We ran HSE06-D3(BJ)//r2SCAN+rVV10 on the reaction Cl* + H* → HCl(g) (recombinative desorption) at the two atoms of one dimer (Ge-Cl and Ge-H) on H/Ge(001)-(2×1), H-covered everywhere but the reaction site (cell cross-section 2.56 nm² parallel to the surface) (remark: r2SCAN+rVV10 missed its lab check on barriers; a lower path may exist; no saddle was found) and found that its reaction barrier is 2.08 eV. We ran transition-state theory on HSE06-D3(BJ)//r2SCAN+rVV10 on the reaction SiHCl3(g) → SiHCl2* + Cl* (dissociative adsorption; the two halves go to the two atoms of one dimer) at whichever two nearby dimer atoms give the lowest path (bare Si and bare Si) on clean Si(001)-2×1 at an in-plane strain of −1.5% (cell cross-section 2.29 nm² parallel to the surface) (remark: r2SCAN+rVV10 missed its lab check on barriers) and found that its log10 of the surface reaction rate constant in s⁻¹, starting from the adsorbed state, at 800 °C is 11.2 and its log10 of the surface reaction rate constant in s⁻¹, starting from the adsorbed state, at 1000 °C is 11.3. When the reaction C-H* + HfCl4 → C-HfCl3* + HCl (ligand exchange on a hydrogen-ended surface) on diamond(111), with one H on each top C atom (cell cross-section 0.88 nm² parallel to the surface) is calculated with r2SCAN+rVV10, the Bader charge of reacting C (TS) is -0.43 e, the Bader charge of reacting H (TS) is 0.29 e, the Bader charge of reacting Hf (TS) is 2.34 e and the Bader charge of reacting Cl (TS) is -0.36 e. When the gas-phase reaction GeH4 → GeH2 + H2 is calculated with transition-state theory on r2SCAN-D4//PBE0-D3(BJ) (remark: not checked against measurements), the log10(k∞/s⁻¹) at 200 °C is -7.0, the log10(k∞/s⁻¹) at 300 °C is -3.2 and the log10(k∞/s⁻¹) at 400 °C is -0.6. We ran rev-vdW-DF2 on SiHMe3 adsorbed on Ru(0001), with a full layer of H in fcc hollows (associative (non-dissociative) adsorption at 0.99 nm⁻²) (remark: not checked against measurements) and found that its E_slab+ads − E_slab − E_ads,free is -0.33 eV. We ran rev-vdW-DF2//r2SCAN+rVV10 on TaCl5 adsorbed on hydroxylated m-HfO2(-111), 2.3 terminal + 2.3 bridging OH nm⁻² (associative (non-dissociative) adsorption at 0.76 nm⁻²) (remark: not checked against measurements; a bond of the surface opens) and found that its E_slab+ads − E_slab − E_ads,free is -2.53 eV. When gaseous TiMeF2⁻ (triplet, anion of: difluoro(methyl)titanium) is calculated with PBE0-D3(BJ)//ωB97X-D3(BJ) (remark: the singlet is spin-contaminated, so the true gap may differ much; a ground state's spin is unsure), the ΔE_elec(singlet − triplet) is 0.14 eV. When the reaction Rh(CH2CHCH2)(CO)2(g) + 3/2 N2H4(g) → Rh(s) + 3 HCN(g) + 2 CO(g) + 4 H2(g) is calculated with ωB97M(2) with measured sublimation enthalpies (remark: the same calculation in ωB97M-V missed its lab check), the reaction enthalpy at 298 K is 2.72 eV. We ran DFT (r2SCAN) on Y_Ga at the (111) CTB in GaSb (space group #216) (ortho-twin, in the 0 charge state) (remark: not checked against measurements) and found that its E_seg at the site nearest the fault plane, negative for binding is -0.083 eV, its E_seg at the most stable site near the fault, negative for binding is -0.104 eV and its change in fault energy per 1% of sites, estimated for a dilute random solid solution is -1.4 mJ/m². When an In atom (with a share of the trapped electrons; neighbours O at 2.09, 2.20, 2.21 and 2.30 Å; nearest metal In at 2.90 Å; 2.8 Å from the defect) at an O vacancy holding one H (charge -1; as H on metal; the missing O was bonded to 3 In and 1 Zn; nearest metals Zn at 1.9 Å, In at 2.2 Å, In at 2.2 Å, In at 2.8 Å and Zn at 3.5 Å) in a-InGaZnO (In:Ga:Zn = 2:1:1) is calculated with r2SCAN ΔSCF (remark: not checked against measurements; a learned potential made the glass; it may ionize in a larger cell; metals trap two of the electrons, and in HSE06 such forms are almost never as stable as charge +1; without the cell's charged background, about 0.2 eV higher per unit of positive charge), the In 3d core-level binding energy shift relative to the In average in the defect-free film is -0.14 eV. We ran transition-state theory on optB88-vdW//r2SCAN+rVV10 on bis(ethylcyclopentadienyl)ruthenium adsorbed on OH-passivated 4H-SiC(0001) (one Si–OH bond per topmost Si) (at a gas pressure of 10 Pa, in a 0.98 nm² simulation cell) (remark: not checked against measurements; on the hexagonally stacked one of this polytype's two terraces) and found that its log10 θeq of the intact molecule at 250 °C, neglecting reactions is -4.6. We ran r2SCAN with semicore states on a Zn atom (bonded to 4 O at 1.92 to 2.02 Å) in amorphous gallium zinc oxide with an atomic Ga:Zn ratio of 1:1 (non-defective cell, melt-quench realization 2) (remark: such values missed their lab check; a learned potential made the glass) and found that its C_Q(⁶⁷Zn) is -12.1 MHz. When one F atom replacing one O atom in amorphous In-Ga oxide (In:Ga atomic ratio 1:2) (where the host O had one 1.82 Å bond to Ga and two bonds to In of 2.10 and 2.21 Å) is calculated with DD-PBE0 (remark: a learned potential made the glass; not checked against measurements; one site in one model), the reaction energy ΔE for V_O (charge 0) + ½F2 → filled site (charge +1) with EF at the conduction band minimum (negative if favourable) is -3.86 eV and the reaction energy ΔE for V_O (charge +2) + ½F2 → filled site (charge +1) with EF at the conduction band minimum (negative if favourable) is -5.36 eV. We ran ωB97M-V without VV10//ωB97X-D3(BJ) on gaseous Mo(NtBu)2Br (name: bromobis(tert-butylimido)molybdenum) and found that its dipole moment μ is 3.84 D. When an In atom (with a share of the trapped electrons; neighbours O at 2.17, 2.18, 2.24, 2.34 and 2.48 Å; nearest metal In at 2.77 Å; 2.74 Å from the defect) at interstitial H (charge -1; as a hydroxyl; nearest metals Ga at 2.4 Å, Ga at 2.7 Å, In at 2.7 Å, Ga at 2.9 Å and Ga at 3.6 Å) in amorphous indium gallium oxide with an atomic In:Ga ratio of 1:5 is calculated with HSE06 ΔSCF on r2SCAN geometries (remark: not checked against measurements; a learned potential made the glass; metals trap two of the electrons, and in HSE06 such forms are almost never as stable as charge +1; includes a lasting rearrangement of the glass; without the cell's charged background, about 0.2 eV higher per unit of positive charge), the In 3d core-level binding energy shift relative to the In average in the defect-free film is -0.26 eV. When SiH3SiHSiH3 adsorbed on Si-terminated CoSi2(111) precovered with 16.1 Si per nm² (1.12 nm² cell) is calculated with rev-vdW-DF2 (remark: this method missed its lab check on clean surfaces), the energy of formation from SiH4(g) and H2(g) is -0.92 eV.